DFT results

Crystal & Symmetry & Case & Method & Remark & Result \\
\hline
BeHg3Te4 & P-43m & neutral Be vacancy, 32-atom cell, from the pure elements & DFT-PBEsol & doubtful & E_f 1.2 eV \\
tetragonal VCuAl & P4/nmm & substitutional W impurity at the vanadium site, 1/8 substitution & r2SCAN+SOC & - & substitution energy 0.4 eV \\
Cu2HfSeS2 & P21/m & - & B1WC & doubtful: it includes the strain energy of another functional's geometry & enthalpy of mixing ΔH_mix from the P21/m end members Cu2HfS3 and Cu2HfSe3 5.038 meV per atom \\
trigonal Zr2N & P-3m1 & - & PET-OMAD-S (machine-learned potential) & - & G_VRH 73.67 GPa; polycrystalline Young's modulus (Hill) 188.4 GPa; C11 271.1 GPa; C12 70.10 GPa; C13 79.49 GPa; C33 279.0 GPa \\
LiBi3O4At2 & Amm2 & (110) surface, 7.9 Å film & HISS & - & ionization potential (IP) 5.0 eV \\
hexagonal Sc3AlN2 & P6_3/mmc & substitutional As impurity at the N site, 1/16 substitution & vdW-DF2 & doubtful: it includes the strain energy of another functional's geometry & substitution energy 4.3 eV \\
tetragonal TiRh4Zn2Ga & P4/mmm & - & SG4 & - & theoretical E_gap 0.0 eV \\
rhombohedral Zr2V3Al & R-3m & substitutional Mo impurity at the Zr site, with 12.5% molybdenum & DFT (r2SCAN) & - & lattice parameter a 5.044 Å; c 13.50 Å; average bond length at the dopant site (16 nearest neighbors) 3.024 Å; relative change in volume per atom -2.156 % \\